First-principles data

| compound | symmetry | case | method | remark | result |
|---|---|---|---|---|---|
| alpha-Al<sub>2</sub>O<sub>3</sub> | - | substitutional C on the Al site adjacent to an O-site vacancy, overall spin moment 1 μB when the defect charge is 0, 2 μB when it is -1 | DD-r2SCAN | it has rearranged away from the named sites; one charge is never the lowest (negative U); the same atoms are lower as another defect; such values missed their lab check | Franck–Condon shift d<sub>FC</sub> in charge state 0, from the geometry of charge state -1 2.12 eV; Franck–Condon shift d<sub>FC</sub> in charge state -1, from the geometry of charge state 0 4.14 eV |
| bixbyite In2O3 | Ia-3 | N on O's site, net spin 1 μB at charge +2 and 0 μB at charge +1 | DFT (r2SCAN) | one charge is never the lowest (negative U); such values missed their lab check | Franck–Condon shift d<sub>FC</sub> in charge state +2, from the geometry of charge state +1 0.98 eV; HR factor, q = +2, starting at the q = +1 geometry 27; ħΩ (charge +2, +2/+1 configuration coordinate) 32 meV; Franck–Condon shift d<sub>FC</sub> in charge state +1, from the geometry of charge state +2 1.13 eV; HR factor, q = +1, starting at the q = +2 geometry 30; ħΩ (charge +1, +2/+1 configuration coordinate) 33 meV |
| diamond cubic Si | Fd-3m | C on Si's site next to Sb on Si's site, net spin 1 μB at charge 0 and 0 μB at charge -1 | hybrid DFT (HSE06) | such values missed their lab check | Franck–Condon shift d<sub>FC</sub> in charge state 0, from the geometry of charge state -1 0.21 eV; HR factor, q = 0, starting at the q = -1 geometry 8.5; ħΩ (charge 0, 0/-1 configuration coordinate) 24 meV; Franck–Condon shift d<sub>FC</sub> in charge state -1, from the geometry of charge state 0 0.18 eV; HR factor, q = -1, starting at the q = 0 geometry 6.6; ħΩ (charge -1, 0/-1 configuration coordinate) 27 meV |
| low quartz (SiO<sub>2</sub>) | - | substitutional P on the Si site adjacent to H in an interstitial position, overall spin moment 0 μB when the defect charge is +2, 1 μB when it is +1 | DFT (r2SCAN) | a lower electronic state was found; it has rearranged away from the named sites; one charge is never the lowest (negative U); the pair isn't bound at some charges; from an extrapolated curve; such values missed their lab check | Franck–Condon shift d<sub>FC</sub> in charge state +1, from the geometry of charge state +2 4.50 eV |
| monoclinic HfO<sub>2</sub> | - | hafnium–oxygen divacancy, O site surrounded by 3 Hf atoms averaging 2.08 Å away, m<sub>tot</sub>(q = +1) = 1 μB, m<sub>tot</sub>(q = 0) = 0 μB | DFT (r2SCAN) | from an extrapolated curve; such values missed their lab check | Franck–Condon shift d<sub>FC</sub> in charge state +1, from the geometry of charge state 0 1.23 eV; HR factor, q = +1, starting at the q = 0 geometry 52 |
| fluorite CaF<sub>2</sub> | - | substitutional La on the Ca site, total magnetization (μB): 1 for q = 0, 0 for q = -1, metastable minimum for q = 0 | HISS | a lower electronic state was found; such values missed their lab check | Franck–Condon shift d<sub>FC</sub> in charge state 0, from the geometry of charge state -1 1.34 eV; HR factor, q = 0, starting at the q = -1 geometry 34; ħΩ (charge 0, 0/-1 configuration coordinate) 32 meV; Franck–Condon shift d<sub>FC</sub> in charge state -1, from the geometry of charge state 0 1.30 eV; HR factor, q = -1, starting at the q = 0 geometry 32; ħΩ (charge -1, 0/-1 configuration coordinate) 33 meV |
| 4H-SiC | P63mc | vacancy of Si next to interstitial F, on the hexagonal site of Si, net spin 1 μB at charge 0 and 2 μB at charge -1 | HISS | the spin is unsure; may be a broken-symmetry spin state; such values missed their lab check | Franck–Condon shift d<sub>FC</sub> in charge state 0, from the geometry of charge state -1 0.54 eV; HR factor, q = 0, starting at the q = -1 geometry 11; ħΩ (charge 0, 0/-1 configuration coordinate) 43 meV; Franck–Condon shift d<sub>FC</sub> in charge state -1, from the geometry of charge state 0 0.38 eV; HR factor, q = -1, starting at the q = 0 geometry 8.2; ħΩ (charge -1, 0/-1 configuration coordinate) 39 meV |
| AlAs | - | Al on the As site, overall spin moment 2 μB when the defect charge is +2, 3 μB when it is +1 | HISS | one charge is never the lowest (negative U); such values missed their lab check | Franck–Condon shift d<sub>FC</sub> in charge state +2, from the geometry of charge state +1 0.47 eV; HR factor, q = +2, starting at the q = +1 geometry 27; ħΩ (charge +2, +2/+1 configuration coordinate) 17 meV; Franck–Condon shift d<sub>FC</sub> in charge state +1, from the geometry of charge state +2 1.00 eV; HR factor, q = +1, starting at the q = +2 geometry 29; ħΩ (charge +1, +2/+1 configuration coordinate) 34 meV |
| beta-Si<sub>3</sub>N<sub>4</sub> | - | substitutional O on the N site adjacent to H in an interstitial position, N site surrounded by 3 Si atoms averaging 1.73 Å away, m<sub>tot</sub>(q = +2) = 0 μB, m<sub>tot</sub>(q = +1) = 1 μB | DD-r2SCAN | one charge is never the lowest (negative U); the pair isn't bound at some charges; such values missed their lab check | Franck–Condon shift d<sub>FC</sub> in charge state +2, from the geometry of charge state +1 2.15 eV; HR factor, q = +2, starting at the q = +1 geometry 36; ħΩ (charge +2, +2/+1 configuration coordinate) 56 meV; Franck–Condon shift d<sub>FC</sub> in charge state +1, from the geometry of charge state +2 1.70 eV; HR factor, q = +1, starting at the q = +2 geometry 37; ħΩ (charge +1, +2/+1 configuration coordinate) 42 meV |
| cubic diamond (C) | - | Ag at a substitutional site, overall spin moment 3 μB when the defect charge is 0, 2 μB when it is -1 | DFT (r2SCAN) | the spin is unsure; such values missed their lab check | Franck–Condon shift d<sub>FC</sub> in charge state 0, from the geometry of charge state -1 0.14 eV; HR factor, q = 0, starting at the q = -1 geometry 3.7; ħΩ (charge 0, 0/-1 configuration coordinate) 37 meV; Franck–Condon shift d<sub>FC</sub> in charge state -1, from the geometry of charge state 0 0.09 eV; HR factor, q = -1, starting at the q = 0 geometry 2.6; ħΩ (charge -1, 0/-1 configuration coordinate) 35 meV |
| monoclinic ZrO<sub>2</sub> | - | substitutional Cd on the Zr site, overall spin moment 0 μB when the defect charge is 0, 1 μB when it is -1 | hybrid DFT (HSE06) | a lower electronic state was found; one charge is never the lowest (negative U); such values missed their lab check | Franck–Condon shift d<sub>FC</sub> in charge state 0, from the geometry of charge state -1 2.50 eV |
| ZnO | - | substitutional Ir on the Zn site, overall spin moment 2 μB when the defect charge is +1, 3 μB when it is 0 | DD-r2SCAN | a lower electronic state was found; such values missed their lab check | Franck–Condon shift d<sub>FC</sub> in charge state +1, from the geometry of charge state 0 1.52 eV |